* AcPSe (space group I4mm, no. 107): r²SCAN+rVV10 average net Bader charge per Ac atom 1.94 e, average net Bader charge per P atom -0.63 e, average net Bader charge per Se atom -1.31 e
* Sr5As4 (space group Cmce, no. 64): r²SCAN+SOC magnitude of the valence-band spin splitting 0.00 meV, valence-band linear Rashba/Dresselhaus spin-splitting coefficient 0.00 eV Å, energy separation of the spin-split conduction bands 0.00 meV, spin-splitting strength α in the conduction band 0.00 eV Å